DFT results

TPSS gives Na4MgCdCl8 (P2/m) (remark: doubtful: it includes the strain energy of another functional's geometry) an energy of mixing from Na2CdCl4 and Na2MgCl4 in the Pbam structure of 1.446 meV/atom.